Computed values

Crystal & Symmetry & System & Method & Remark & Result \\
\hline
polar orthorhombic (Pca21) HfO2 with Mg on 3.12% of the cation sites and compensating vacancies on 1.56% of the O sites & - & (111) film at +2% biaxial strain, one quasi-random Hf31MgO63 cell, uniform polarization reversal through the tetragonal structure & r2SCAN+rVV10 & not checked against measurements; the tetragonal structure is distorted & switching barrier 50.6 meV per formula unit; energy of the reversed state relative to the start, with the dopants left in place 6.8 meV per formula unit; spontaneous polarization (half the charge switched along c) 45.1 μC/cm²; spontaneous polarization (normal to the film) 25.7 μC/cm² \\
In-Ga-Zn oxide (amorphous, 10:1:1 metal atomic ratio) & - & In atom (bonded to 5 O; 2.85 Å from the defect) at interstitial H (charge -1; as a hydroxyl; nearest metals In at 2.5 Å, In at 2.8 Å, In at 2.8 Å, Ga at 2.8 Å and Zn at 2.9 Å) & r²SCAN & such values missed their lab check, which had only other elements; a learned potential made the glass; it may ionize in a larger cell; metals trap two of the electrons, and in HSE06 such forms are almost never as stable as charge +1; includes a lasting rearrangement of the glass & quadrupole coupling C_Q of ¹¹⁵In 256 MHz; field-gradient asymmetry η 0.48 \\
ruthenium (Ru) & P6$_{3}$/mmc, hexagonal & large island, one atomic layer thick, on the (10$\bar{1}$0) facet, reconstruction neglected, 2D equilibrium crystal shape at 0 K from ledges along [$\bar{1}$2$\bar{1}$0] and [0001] & PBEsol & the same calculation in r2SCAN+rVV10 missed its lab check & ratio of the island's greatest width to its least 2.81; share of the island's perimeter (taken by the step along [-12-10]) 72 %; share of the island's perimeter (taken by the step along [0001]) 28 % \\
a single Ru adatom on W(211) & - & - & RPBE & the same calculation in r2SCAN+rVV10 missed its lab check on barriers & hopping diffusion barrier in the easiest direction 0.666 eV; hopping diffusion barrier in the second easiest direction 1.631 eV; barrier for exchange with a surface atom 1.798 eV \\